{"formula": "AgAlS2", "sg": "P3m1", "case": "Ti substituting for Ag, 1 in 9", "xc": "PBEsol", "substitution energy [eV]": 0.33}
{"formula": "intermetallic PtAg3", "sg": "I4/mmm", "case": "Au on the Ag site (Au_{Ag}) (site 1 of 2), site fraction 1/24", "xc": "r2SCAN+D3(BJ)-ATM", "substitution energy [eV]": -0.11}
{"formula": "lutetium copper oxide LuCuO3", "sg": "Pnma", "case": "(100)-oriented surface, thickness t = 12.2 Å", "xc": "r2SCAN", "computed band gap [eV]": 0.44}
{"formula": "scandium titanium arsenide Sc4TiAs5", "sg": "I4/m", "case": "(110)-oriented surface, thickness t = 11.9 Å", "xc": "r2SCAN", "density of states within about 0.2 eV of the Fermi level [states/eV per atom]": 0.299}
{"formula": "tetragonal zircon BiVO4", "sg": "I41/amd", "case": "Zr substituting for Bi, 1 in 6", "xc": "r2SCAN", "remark": "doubtful: the cell isn't fully relaxed", "substitution energy [eV]": -5.06}
{"formula": "intermetallic WPd12Sn3", "sg": "P4/mmm", "case": "neutral W-on-Pd antisite (W_{Pd}) (site 1 of 5), 32-atom supercell, referenced to the pure elements", "xc": "PBEsol", "formation energy [eV]": 0.67}
{"formula": "intermetallic CaHfIr (100)", "sg": "P4/nmm", "case": "thickness t = 11.2 Å", "xc": "TM", "remark": "doubtful: it includes the strain energy of another functional's geometry", "surface energy [J/m2]": 1.47}
{"formula": "beryllium boride Be4B", "sg": "P4/nmm", "case": "neutral vacancy on the Be sublattice (V_{Be}) (11-fold site), 40 atoms/cell", "xc": "HSE06", "density of states within about 0.4 eV of the Fermi level [states/eV per atom]": 0.094}
{"formula": "BaZnIn6", "sg": "P4/mmm", "case": "neutral Ba vacancy, 32-atom cell, from the pure elements", "xc": "PET-OMat-S (machine-learned potential)", "formation energy [eV]": 2.58}
{"formula": "Ta2NbW3Mo6", "sg": "Immm", "xc": "PBEsol", "bulk modulus [GPa]": 273}
{"formula": "intermetallic Ag3Cu", "sg": "P4/nmm", "case": "neutral vacancy on the Ag sublattice (V_{Ag}) (site 2 of 3), Cu-rich limit, 32-atom supercell", "xc": "r2SCAN+SOC", "remark": "doubtful: it includes the strain energy of another functional's geometry", "formation energy [eV]": 0.85}
{"formula": "BaCdOPo (11-20)", "sg": "P6_3mc", "case": "thickness t = 8.9 Å", "xc": "r2SCAN+D4", "remark": "doubtful: it includes the strain energy of another functional's geometry", "surface energy [J/m2]": 0.36}
{"formula": "intermetallic Ta2VFe (110)", "sg": "P4/mmm", "case": "thickness t = 4.3 Å", "xc": "HSE06", "computed band gap [eV]": 0.00}
{"formula": "MgCdSSe (010)", "sg": "Cm", "case": "thickness t = 10.4 Å", "xc": "vdW-DF-cx", "electron affinity [eV]": 3.98}
{"formula": "intermetallic YAl6", "sg": "P4/nbm", "xc": "HSE06", "density of states within about 0.4 eV of the Fermi level [states/eV per atom]": 0.223}
{"formula": "intermetallic V7Cr (100)", "sg": "I4/mmm", "case": "thickness t = 8.3 Å", "xc": "vdW-DF-C09", "computed band gap [eV]": 0.00}
{"formula": "rubidium lithium chromium iodide Rb2LiCrI6", "case": "(10-10) thin film, ≈14-Å-thick layer with the outermost I substituted by Br, indices in the ordered crystal's lattice basis", "xc": "HSE03", "ionization energy [eV]": 5.66}
{"formula": "intermetallic Pd6Pt2ZnCd3", "sg": "I4mm", "xc": "r2SCAN", "formation energy [eV/atom]": -0.32}
{"formula": "intermetallic Mg6Ir2Ag (11-20)", "sg": "P-3m1", "case": "thickness t = 9.1 Å", "xc": "PBEsol", "density of states within about 0.2 eV of the Fermi level [states/eV per atom]": 0.471}
{"formula": "cadmium mercury zinc telluride CdHg4Zn3Te8", "sg": "Cmm2", "case": "neutral vacancy on the Zn sublattice (V_{Zn}) (site 1 of 2), 32-atom supercell, referenced to the pure elements", "xc": "TM", "remark": "doubtful: it includes the strain energy of another functional's geometry", "formation energy [eV]": 1.64}
{"formula": "Ca4PtAu", "case": "(101) film, about 12 Å thick ({111} on the underlying cubic axes), with Sr for the outermost Ca", "xc": "HSEsol+SOC", "computed band gap [eV]": 0.00}
{"formula": "BaLaNiRuO6", "sg": "I-4", "case": "Ga on the Ru site (Ga_{Ru}), site fraction 1/4", "xc": "r2SCAN", "net spin moment of the cell [μB]": 15, "largest spin moment on one atom [μB]": 1.760}
{"formula": "TiVCSi", "sg": "Pmm2", "case": "neutral vacancy on the Ti sublattice (v_{Ti}) (4-fold site), 32-atom supercell, referenced to the pure elements", "xc": "PBEsol", "formation energy [eV]": 3.66}
{"formula": "BaTiBi3", "sg": "P63/mmc", "case": "Rb substituting for Ba, 1 in 6", "xc": "r2SCAN", "lattice constant a [Å]": 7.615, "lattice constant c [Å]": 6.383, "mean distance from the doped site to its 12 nearest neighbours [Å]": 3.807, "change in volume per atom [%]": 0.050}
{"formula": "Ga4Al2PSb5", "sg": "P3m1", "case": "Ge on the Ga site (Ge_{Ga}) (site 4 of 4), site fraction 1/12", "xc": "LDA", "remark": "doubtful: it includes the strain energy of another functional's geometry", "substitution energy [eV]": 1.05}
{"formula": "intermetallic Mo6Ag (100)", "sg": "Fmmm", "case": "thickness t = 7.8 Å", "xc": "AM05", "remark": "doubtful: it includes the strain energy of another functional's geometry", "surface energy [J/m2]": 3.09}
{"formula": "indium gallium telluride InGaTe", "sg": "P3m1", "case": "(11-20)-oriented surface, thickness t = 10.4 Å", "xc": "WC+SOC", "work function [eV]": 3.99}
{"formula": "Ti4W", "sg": "P21/m", "xc": "HSE06", "density of states within about 0.2 eV of the Fermi level [states/eV per atom]": 0.661}
{"formula": "lanthanum scandium aluminum oxide LaScAl2O6", "sg": "Imm2", "case": "(100)-oriented surface, thickness t = 10.6 Å", "xc": "r2SCAN+rVV10", "remark": "doubtful: it includes the strain energy of another functional's geometry", "surface energy [J/m2]": 1.56}
{"formula": "SnGeSi10", "sg": "P3m1", "case": "Mg on the Sn site (Mg_{Sn}), site fraction 1/4", "xc": "MACE-MPA-0 (machine-learned potential)", "substitution energy [eV]": 0.50}
{"formula": "In2SbTe (110)", "sg": "P4/mmm", "case": "thickness t = 6.1 Å", "xc": "PBEsol", "surface energy [J/m2]": 0.27}
{"formula": "Sc5CN4", "sg": "I4/m", "xc": "PBEsol", "density of states within about 0.2 eV of the Fermi level [states/eV per atom]": 0.306}